{"formula": "Al_Ga with added F near the a-Al2O3/a-InGaZnO4 interface", "case": "0.4 Å into the amorphous InGaZnO4 from interface 1", "xc": "r2SCAN", "remark": "one site in one model; shallow levels aren't counted; includes a wider rearrangement of the stack; a charge that is stable in HSE06 wasn't tried in r2SCAN", "thermodynamically stable charge state with EF at the valence band maximum of amorphous InGaZnO4 [e]": 1, "defect charge state with the Fermi level at the conduction band edge of amorphous InGaZnO4 [e]": -1}